At the GGA-PBEsol level, WNbCSn (space group P-6m2) shows a ρ(300 K) of 35.9 μΩ cm.
At the HISS level, beta-aluminum titanate shows a calculated smallest valence-to-conduction band gap at the same k-point of 5.802 eV.
At the HSE06 hybrid DFT level, ZnSi (space group P2<sub>1</sub>/m) (remark: doubtful: it includes the strain energy of another functional's geometry) shows an E<sub>form</sub> of 0.24 eV per atom.
According to optB88-vdW, Y<sub>2</sub>La<sub>2</sub>O (space group P4/mmm) (remark: doubtful: the cell and its end members may not have kept one structure) has a ΔH<sub>mix</sub> relative to La<sub>4</sub>O (Pm-3m) and Y<sub>4</sub>O (Pm-3m) of -37.47 meV per atom.
At the GGA-PBEsol level, calcium metatantalate (CaTa<sub>2</sub>O<sub>6</sub>) (space group P4/mmm) (fixed SrTa<sub>2</sub>O<sub>6</sub> cell) shows a minimum optical phonon frequency ω<sub>min</sub> at the Γ point (imaginary modes negative) of -74.14 1/cm, a mean electronic dielectric constant ε<sub>∞</sub> of 5.200 and a static refractive index n(0) averaged over directions of 2.280.
According to r2SCAN+rVV10, HfBa<sub>6</sub>O<sub>8</sub> (space group Fm-3m) has a calculated band gap of 2.67 eV.
At the HSE06 hybrid DFT level, Ti2RuSi2 (space group Immm) shows a calculated band gap of 0.00 eV.
According to r2SCAN+D3(BJ), 3R-tungsten disulfide (biaxially strained by +2.4% in the (0001) plane) has an energy relative to the unstrained structure of 19.00 meV per atom and an average of the two in-plane principal stresses (tension taken as positive) of 6.910 GPa.
According to r2SCAN meta-GGA, HfYB<sub>4</sub> (space group P6/mmm) (2/2 superlattice) has an E<sub>form</sub> of -0.86 eV per atom.
At the AM05 level, Y<sub>2</sub>ZnO<sub>4</sub> (space group Fd-3m) shows a harmonic mean of the directional hole effective masses of 1.036 mₑ.
According to rSCAN, InScN<sub>2</sub> (space group P-4m2) (under uniaxial strain of +1.5% in the [001] direction, other dimensions fixed) has a calculated smallest valence-to-conduction band gap at the same k-point of 2.210 eV.
According to HSE06 hybrid DFT, AlGaBNAs<sub>2</sub> (space group Cm) has an E<sub>form</sub> of -0.20 eV per atom.